Calculated properties

Formula	Symmetry	System	Functional	Remark	Result
dissociation of SiH$_{2}$N(C(CH$_{3}$)(NCH(CH$_{3}$)$_{2}$))(CH(CH$_{3}$)$_{2}$)* into SiHN(C(CH$_{3}$)(NCH(CH$_{3}$)$_{2}$))(CH(CH$_{3}$)$_{2}$)* and H* on the Cu(111) surface	-	-	rev-vdW-DF2	not checked against measurements	energy change of the surface reaction, each species adsorbed on its own 0.17 eV
α-cristobalite SiO$_{2}$ cut along the (101) plane and hydroxylated to 4.9 Q³ Si–OH groups per nm²	-	etch step (*O)3Si(CF3) + HCl(g) → (*O)2SiCl(CF3) + *OH (HCl breaking the Si-O back bond), 1.63 nm² cell	r²SCAN+rVV10	-	zero-point energy correction to the barrier relative to the adsorbed reactant 0.01 eV; ZPE(TS) − ZPE(separated reactants) 0.06 eV; zero-point energy correction to the adsorption energy prior to reaction 0.06 eV; zero-point energy correction to the reaction energy relative to the separated reactants 0.11 eV
Ru(acac)3 adsorbed on Ru(0001) precovered with 0.6 acac per nm²	-	1.59 nm² cell, acac: acetylacetonate	optB88-vdW//rev-vdW-DF2	the same calculation in rev-vdW-DF2 missed its lab check on clean surfaces	ΔE$_{ads}$ (negative for stable adsorption) -3.23 eV; change in E$_{ads}$ with respect to the pristine surface (positive = less strongly bound) -0.15 eV
wurtzite BeO with Zn on 41.7% of the cation sites	-	stress-free, one quasi-random Be28Zn20O48 cell, single domain	r²SCAN+rVV10	not checked against measurements; uncertain, as one strain is very soft	d$_{33}$ 4.0 pm/V; d$_{31}$ -2.1 pm/V; d$_{15}$ -3.2 pm/V
formation of CoH(NH$_{2}$)Cl$_{2}$ from CoCl$_{2}$ and NH$_{3}$ by gas-phase oxidative addition	-	-	PBE0-D3(BJ) on a saddle from the learned potential OrbMol-v2	not checked against measurements; DFT didn't confirm this saddle	TS electronic energy relative to isolated reactants (doublet surface) 231.5 kJ mol⁻¹
electron attachment to an isolated GeF(NH$_{2}$)$_{3}$ molecule with dissociation into neutral GeF(NH$_{2}$)$_{2}$ and the NH$_{2}$⁻ anion	-	-	r²SCAN-D4//ωB97X-D3(BJ)	not checked against measurements	0 K thermochemical threshold energy 2.97 eV
rutile SnO2	P42/mnm	interstitial Fe, charge +3, 5 unpaired electrons, no free-carrier scattering, 1e20 defects/cm³, averaged over directions	PBEsol (partly with r²SCAN force constants) + T-matrix and Boltzmann transport	the same calculation in r2SCAN missed its lab check on dopants that give free carriers; the defect's scattering is probably a little low; leaves out scattering by the defect's spin or reorientation; rough, as an atom is too loosely held to be harmonic	lattice thermal conductivity at 300 K with defect scattering from force-constant changes only (defect mass neglected) 21.7 W m⁻¹ K⁻¹
vacancy-compensated Sr-doped Pca2₁ ZrO$_{2}$, Sr on 6.25% of cation sites and vacancies on 3.12% of O sites	-	(001) film at -2% biaxial strain, one quasi-random Zr30Sr2O62 cell, single domain, axis 1 the long one and 3 along the polarization as counted from fluorite	r2SCAN meta-GGA	not checked against measurements	elastic constant C$_{11}$ 380 GPa; elastic constant C$_{22}$ 331 GPa; elastic constant C$_{33}$ 367 GPa; elastic constant C$_{23}$ 129 GPa; elastic constant C$_{13}$ 125 GPa; elastic constant C$_{12}$ 168 GPa
monolayer MoS2, with one top S in 16 missing	-	etch step NF3(g) → F (on 2 Mo) + NF2 (near the surface, with no covalent bond to it) (NF3 breaking its N-F bond), 1.40 nm² cell	transition-state theory on rev-vdW-DF2//r²SCAN+rVV10	not checked against measurements; the path was followed in a higher electronic state	log10 of the rate of passage through the TS in s⁻¹ per free site from the gas-phase reactant at 1 Torr and 25 °C 2.3; log10 of the rate of passage through the TS in s⁻¹ per free site from the gas-phase reactant at 1 Torr and 250 °C 2.5; log10 of the rate of passage through the TS in s⁻¹ per free site from the gas-phase reactant at 1 Torr and 600 °C 2.8; common logarithm of the rate coefficient in s⁻¹ for crossing the barrier from the adsorbed state at 25 °C 9.9; common logarithm of the rate coefficient in s⁻¹ for crossing the barrier from the adsorbed state at 250 °C 10.9
regular Si-Ge bond near the interface of SiO2 on Ge(001)	-	0.2 Å into the amorphous SiO2 from interface 2, total charge 0, reaction: Si-Ge + H2 → Si-H + H-Ge	HISS + transition-state theory with a kT/h prefactor	one path at one site in one model; not checked against measurements	log10 of the ZPE-corrected reverse rate constant in s⁻¹ at 125 °C -5.1; log10 of the ZPE-corrected reverse rate constant in s⁻¹ at 400 °C 2.5
one Ca atom on free-standing graphene with a six-atom hole (one ring) whose 6 rim atoms are replaced by N	-	-	HSE06+rVV10 on r²SCAN+rVV10 geometries	the same calculation in r2SCAN+rVV10 missed its lab check	E$_{sheet}$ + E$_{free}$ atom − E$_{sheet}$+atom at the most stable site 6.91 eV; energy relative to an adatom on the pristine sheet at its deepest site -6.01 eV
B-doped tetragonal (P42/nmc) HfO$_{2}$ with B on 12.5% of cation sites and compensating vacancies on 3.12% of O sites	-	stress-free, one quasi-random Hf28B4O62 cell	r²SCAN+rVV10	the tetragonal cell is distorted, and is tetragonal only on average; the cell is held, and may deform if free	effective polar phonon frequency 233 cm⁻¹
gas-phase reaction BiEt3 + H2O → BiEt2(OH) + C2H6	-	-	ωB97M-V//PBE0-D3(BJ)	not checked against measurements; the barrier from the reactants' complex may be much higher	H$_{TS}$ − ΣH(separated reactants) at 298 K, one step 159.8 kJ mol⁻¹; Gibbs free energy of activation at 298 K and 1 bar (one step, relative to separated reactants) 201 kJ mol⁻¹; Gibbs free energy of activation at 500 K and 1 bar (one step, relative to separated reactants) 230 kJ mol⁻¹; Gibbs free energy of activation at 700 K and 1 bar (one step, relative to separated reactants) 258 kJ mol⁻¹
β-Si$_{3}$N$_{4}$	-	tin substituting for silicon ($\mathrm{Sn_{Si}}$), neutral, 1e20 defects/cm³, averaged over directions	HSE06 (partly with r²SCAN force constants) + T-matrix and Boltzmann transport	the same calculation in r2SCAN missed its lab check; may not be converged in the phonon mesh; this method makes the pure crystal's conductivity far too high	κ$_{L}$ at 200 K 92.1 W m⁻¹ K⁻¹; κ$_{L}$ at 400 K 56.6 W m⁻¹ K⁻¹; κ$_{L}$ at 600 K 42.1 W m⁻¹ K⁻¹
reaction SiBr* → Br* + Si* on Si-terminated C49-TiSi2(021) (axes a < c < b)	-	-	rev-vdW-DF2	not checked against measurements	energy change of the surface reaction, each species adsorbed on its own -0.23 eV
decomposition of adsorbed Ta(CH$_{3}$CH(CH$_{2}$)CH$_{3}$)(CH$_{3}$)$_{3}$Cl to adsorbed Ta(CH$_{3}$C(CH$_{2}$)CH$_{3}$)(CH$_{3}$)$_{3}$Cl and an adsorbed hydrogen atom on the aluminum-terminated (110) surface of Al$_{3}$Ta	-	-	RPBE//rev-vdW-DF2	further bonds break past the saddle	energy barrier for the surface reaction from the adsorbed initial state 1.15 eV
β-ZrF4(100)	-	ligand transfer F* + Si(CH3)4 → CH3* + SiF(CH3)3, which hands CH3 to a top Zr atom (originally bonded to 6 F), 1.54 nm² cell	transition-state theory on ωB97M-V//r²SCAN+rVV10	r2SCAN+rVV10 missed its lab check on barriers; a lower path may exist	log10 of the unimolecular rate constant in s⁻¹ at 150 °C, adsorbed state to transition state -6.0; log10 of the unimolecular rate constant in s⁻¹ at 250 °C, adsorbed state to transition state -2.7; log10 of the unimolecular rate constant in s⁻¹ at 350 °C, adsorbed state to transition state -0.4
cubic Al	Fm-3m, no. 225	migration of a substitutional Sb impurity atom into a neighboring V_Al, 2.83 Å jump with fractional vector 0, 0.5, 0.5	LAK + a wind-force scattering model	the same calculation in r2SCAN missed its lab check	K (= Z*$_{w}$·ρ, j ∥ jump direction, negative along the electron flow) -301 μΩ-cm
pair of neutral Ag and Sn atoms in vacuum	-	lowest electronic state found, the interaction energy over the bare nuclei's repulsion	scalar-relativistic r²SCAN	not checked against measurements	screening function at r = 0.8 Å 0.0155; screening function at r = 0.9 Å 0.0109; screening function at r = 1 Å 0.00787; screening function at r = 1.1 Å 0.00567; screening function at r = 1.2 Å 0.00400; screening function at r = 1.3 Å 0.00276
amorphous mixed oxide of indium, gallium and zinc in the atomic proportions 10:1:1	-	In atom (bonded to 5 O; 3.47 Å from the defect) (the lower in coupling of 2 such) at interstitial H (charge -1; as a hydroxyl; nearest metals Zn at 2.5 Å, In at 2.6 Å, In at 2.6 Å, In at 3.0 Å and In at 3.3 Å)	LAK on r²SCAN geometries	such values missed their lab check, which had only other elements; a learned potential made the glass; it may ionize in a larger cell; metals trap two of the electrons, and in HSE06 such forms are almost never as stable as charge +1; the sign means little, as η is near 1	QCC C_Q for In-115 -239 MHz
a-In-Zn-O (cation ratio In:Zn = 1:3)	-	Zn atom (bonded to 5 O; 2.59 Å from the defect) at interstitial H (charge +1; as a hydroxyl; nearest metals Zn at 2.5 Å, In at 2.6 Å, Zn at 2.6 Å, Zn at 2.6 Å and Zn at 2.6 Å)	r2SCAN meta-GGA	not checked against measurements; a learned potential made the glass; without the cell's charged background, about 0.2 eV higher per unit of positive charge; with the core hole its sign may differ	initial-state ΔBE(Zn 1s) vs. the Zn mean in the defect-free film 0.02 eV; change in the atom's initial-state Zn 1s binding energy on introducing the defect 0.09 eV
Cu$_{2}$O(100) surface bearing 5.6 bridging OH groups per nm², representing the native oxide of copper	-	reaction [C5H7O2]* + Hf(NMe2)4 → NMe2* + [C5H7O2]Hf(NMe2)3* (Hf(NMe2)4 = tetrakis(dimethylamido)hafnium) at a full inhibitor layer of acetylacetone (enol) (bound by Hacac + OH* → C5H7O2* + H2O; 2.8 per nm²), 1.43 nm² cell	optB88-vdW//r²SCAN+rVV10	not checked against measurements; a surface atom is drawn up, over an unknown barrier; in the adsorbed product the ligand only bridges to the surface	energy of the adsorbed products relative to the separated reactants -0.23 eV
amorphous HfO$_{2}$ surface at a coverage of 6.7 OH per nm²	-	surface O atom (bonded to Hf, and to Hf of the adsorbate; level with the adsorbate-free surface's top heavy atom) beside the adsorbed product of the step O-H* + Hf(NMe2)4 → O-Hf(NMe2)3* + HNMe2, coverage 0.84 per nm²	r²SCAN on r²SCAN+rVV10 geometries	one small patch, and a learned potential made the glass; the product may have lower forms	ground-state Bader charge of O -1.22 e; Bader atomic charge q(O) in the core-hole final state, hole charge counted -0.72 e
reaction Ni(Me-amd)* → Ni* + Me-amd* on Ni(111)	-	Me-amd: N,N'-dimethylacetamidinate	rev-vdW-DF2	this method puts whole depositions too far uphill	energy change of the surface reaction, each species adsorbed on its own 0.19 eV